InNaGeO₄ in Pnma, carriers: electrons
functional: HSE06
electron mass in HSE06, in the lightest direction: 0.31 mₑ
electron mass in HSE06, in the heaviest direction: 0.35 mₑ
density-of-states mass of the electrons in HSE06: 0.33 mₑ
assured density-of-states mass of the electrons in HSE06: 0.33 mₑ
complexity factor of the electrons in HSE06: 1
assured complexity factor of the electrons in HSE06: 1